First-principles data

Q: What does r2SCAN give for Zn3Se2S (#9)?
A: The formation enthalpy is -0.89 eV/atom.

Q: What does LDA give for the Ir2La2Si (110) surface (#15)?
A: The surface formation energy is 1.27 J/m^2.

Task: estimate the r2SCAN result for spinel zinc indate (#227).
Answer: surface oxygen vacancy formation energy 2.54 eV

Q: What does r2SCAN give for a neutral N vacancy in Sr2TaN3 (C2/c)?
A: The change in total supercell magnetisation on introducing a vacancy is 1 Bohr magnetons.